DFT-PBEsol predicts that Y2Fe2BC in Imma has a theoretical electronic band gap of 0.00 eV. B1WC predicts that gallium(III) sulfide (Ga2S3) in Imm2 has a theoretical electronic band gap of 2.53 eV. Experimentally, Ga2S3 (α) has an optical gap of 3.42 eV (77 K). DFT-r2SCAN gives Al2RuCu in Fm-3m a theoretical electronic band gap of 0.00 eV. r²SCAN+D3(BJ) predicts that Nb3Ti2Mo in Amm2 (at the lattice parameters of Nb3W2Mo) has a theoretical electronic band gap of 0.00 eV. DFT-HSE06 gives Ni2SiO4 in Fd-3m (-1.6% biaxial strain in the (110) plane) a theoretical electronic band gap of 4.56 eV. DFT-PBEsol predicts that La3Al2 in Immm (at the lattice parameters of La3In2) has a theoretical electronic band gap of 0.00 eV. DFT-PBEsol predicts that NaZr2BiTe2 in R-3m (at 3 gigapascals) has a theoretical electronic band gap of 0.00 eV. HSE06+D3(BJ) predicts that NaSbOCl4 in C2/m has a theoretical electronic band gap of 3.01 eV. DFT (LDA) gives NiSi in Pmmn (+4.5% shear strain between [010] and [100]) a theoretical electronic band gap of 0.00 eV. Experiment gives unstrained NiSi (Pnma) a band gap of 0 eV (metallic, no gap). DFT-HSE06 gives BaCd3Te4 in P4/mmm (at the lattice parameters of BaCa3Te4) a theoretical electronic band gap of 0.00 eV. DFT-HSE06 predicts that bismuth tantalate (BiTaO4) in I41/a has a theoretical electronic band gap of 4.63 eV. When BiTaO4 (phase not stated) is measured, the band gap is 2.7 eV. DFT-r2SCAN predicts that GaAsSSe3 in P1 has a theoretical electronic band gap of 1.29 eV. DFT-HSE06 gives GeSi5C2 in Amm2 (at 3 gigapascals) a theoretical electronic band gap of 0.00 eV. HISS+SOC predicts that Rb2Ca2SbBi in P4mm (at the lattice parameters of K2Ca2SbBi) has a theoretical electronic band gap of 1.75 eV. PBEsol+DMFT predicts that Ta2FeCoPt4 in Cmmm (on the lattice of Ta2FeCoNi4) has a theoretical electronic band gap of 0.00 eV. r²SCAN+D3(BJ)-ATM predicts that CaAg3Zn2 in Cmmm has a theoretical electronic band gap of 0.00 eV. HSE12s gives Nb2SiP in P4mm a theoretical electronic band gap of 0.00 eV. r²SCANh predicts that TiClI3 in P63mc (at 3 GPa) has a theoretical electronic band gap of 2.35 eV. DFT-HSE06 predicts that ruthenium dinitride (RuN2) in Pnnm (at 3 gigapascals) has a theoretical electronic band gap of 0.00 eV. r²SCAN+SOC gives MnIr3 in Pm-3m a theoretical electronic band gap of 0.00 eV. optPBE-vdW predicts that TiNi2Pt2 in C2/m has a theoretical electronic band gap of 0.00 eV. DFT-PBEsol gives NbTi2InB in P4/mmm (at the lattice parameters of HfTi2InB) a theoretical electronic band gap of 0.00 eV. GW (G0W0@HSE06) gives In3GaP2As2 in Amm2 (+1.12% shear strain between [100] and [010]) a theoretical electronic band gap of 0.97 eV. HSE06+D3(BJ) gives Ti4N4At3Br in Fmm2 (at the lattice parameters of Hf4N4At3Br) a theoretical electronic band gap of 0.25 eV. DFT-HSE06 predicts that CaWO4 in P2/c (-1.6% biaxial strain in the (100) plane) has a theoretical electronic band gap of 4.97 eV. WC gives Ga2S2Te in I41md (-1.5% uniaxial deformation along [100]) a theoretical electronic band gap of 1.88 eV. r²SCAN+SOC gives In2Te in R-3m (at 4 GPa) a theoretical electronic band gap of 0.00 eV. DFT-HSE06 gives Hf3Si2 in P4/mbm a theoretical electronic band gap of 0.00 eV. PBEsol+SOC predicts that RuPt in R-3m has a theoretical electronic band gap of 0.00 eV. GW (G0W0@PBE) predicts that half-Heusler ScAuSn (at 1.5 gigapascals) has a theoretical electronic band gap of 0.17 eV. DFT-HSE06 gives Na2LaScSeS3 in Pm (biaxial ε∥ = -1%, (010) plane) a theoretical electronic band gap of 2.82 eV. r²SCAN+SOC gives ZrZn3 in Pm-3m a theoretical electronic band gap of 0.00 eV.